baddeleyite-type hafnium oxide, (Si_Hf + Ta_Hf) complex, charge 0, spin 1/2, about C1 symmetry, nucleus: O with 1 Ta at 2.04 Å and 2 Hf at 2.10 to 2.14 Å, 2.77 Å from the atom with the most spin
functional: hybrid DFT (HSE06)
¹⁷O isotropic hyperfine coupling constant: -41.3 MHz
A_dip(¹⁷O) (A∥ = A_iso + 2A_dip): -3.44 MHz
e²qQ/h for ¹⁷O: -1.71 MHz
EFG asymmetry (V_xx − V_yy)/V_zz: 0.73
net spin within the atom's Voronoi cell: 0.046 electrons
s-projected spin magnetization within the atom's PAW sphere: 0.005 electrons